{"compound": "amorphous Si68Ca32 oxynitride with 18% N", "method": "r2SCAN+rVV10", "remark": "a learned potential made the glass", "specific mass [g/cm3]": 2.74}
{"compound": "a-Al25Hf12.5O62.5", "system": "V_Al, mean over sites", "method": "HSE06", "remark": "this method failed its lab check; a learned potential made the glass", "double acceptor level (−/2−) above E_v [eV]": 1.99, "double acceptor level (−/2−) below E_c [eV]": 3.74, "triple acceptor level (2−/3−) above E_v [eV]": 1.85, "triple acceptor level (2−/3−) below E_c [eV]": 3.88, "transition level (−/3−) above E_v [eV]": 1.92, "transition level (−/3−) below E_c [eV]": 3.81}
{"compound": "a-As26Se74", "method": "r2SCAN with HSE06's shift", "remark": "a learned potential made the glass", "refractive index at a wavelength of 1550 nm": 2.758}
{"compound": "amorphous 64.5TiO2-29Bi2O3-6.5GeO2 (mol%)", "method": "r2SCAN+rVV10", "remark": "a learned potential made the glass; this method failed its lab check; its conductivities tend to be low", "κ_AF(300 K) [W m-1 K-1]": 0.735, "thermal diffusivity D at T = 300 K [mm²/s]": 0.315}